Computed values

When the (01-1) face of C2H7GdO8S (P-1) (terminated by O over H, from the bulk band edges) is calculated with r2SCAN+rVV10, the electron affinity (EA) is 2.9 eV.

We ran HSE06 on the (010) surface of BiScO3 (C2/m) (ending in BiScO3 over BiScO3, from the bulk band edges) and found that its ionization energy is 5.4 eV.

When the (110) surface of Ge4Se3S (Pmn21) (ending in GeS over GeSe) is calculated with r²SCAN, the specific surface energy is 0.1 J/m2.

When a nitrogen atom occupying a selenium lattice site in Be2SeS (I-42d) is calculated with HSE06, the E(0/-) - E_VBM is 0.14 eV and the E_CBM - E(0/-) is 3.56 eV.

We ran r²SCAN on Ru at infinite dilution in Ni2GeSi (P21/m) (remark: it replaces Ni; with a chemical potential of -0.64 eV for the replaced atom) and found that its enthalpy of solution from the pure element is -0.77 eV.

We ran DD-RSH-CAM on P vacancy in Sr5P8 (C2/m) (site 4i at 0.45 0 0.34) (remark: further charges may be stable) and found that its E(2+/+) - E_VBM is 0.05 eV, its E_CBM - E(2+/+) is 1.94 eV, its E(+/-) - E_VBM is 1.88 eV and its E_CBM - E(+/-) is 0.10 eV.

When a strontium atom occupying a barium lattice site in barium sulphate (BaSO4) (Pnma) (in the growth that favours it most) is calculated with r2SCAN with HSE06 band edges, the defect formation energy ΔHD,q (q = 0, EF = EV) is -0.02 eV and the defect formation energy ΔHD,q (q = -2, EF = EV) is 12.46 eV.

When Al on Si's site next to F on O's site in HfSiO4 (I41/amd) is calculated with HSE06, the metastable E(0/-) - E_VBM is 7.00 eV and the metastable E_CBM - E(0/-) is 0.24 eV.

When antisite antimony on the magnesium sublattice in Mg4Sb2O9 (P-3c1) (site 4d at 1/3 2/3 0.02, in the growth that favours it most) is calculated with r2SCAN with HSE06 band edges (remark: further charges may be stable), the defect formation energy ΔHD,q (q = +3, EF = EV) is -6.93 eV, the defect formation energy ΔHD,q (q = +2, EF = EV) is -3.94 eV and the defect formation energy ΔHD,q (q = +1, EF = EV) is -1.10 eV.

When the lanthanum vacancy in LaCuS2 (P21/c) is calculated with r2SCAN with HSE06 band edges (remark: further charges may be stable), the E(+/-) - E_VBM is 0.18 eV, the E_CBM - E(+/-) is 2.02 eV, the E(-/2-) - E_VBM is 0.56 eV, the E_CBM - E(-/2-) is 1.63 eV, the E(2-/3-) - E_VBM is 0.62 eV and the E_CBM - E(2-/3-) is 1.57 eV.

When silver orthothiophosphate (Ag3PS4) (Pmn21) is calculated with r²SCAN, the hull distance is 0.0 meV/atom, the cohesive energy is 3.24 eV/atom and the crystal density is 4.66 g/cm3.

We ran r2SCAN+rVV10 on V2Te (P4/nmm) and found that its NN V–V separation is 2.64 Å and its shortest V–Te distance is 2.75 Å.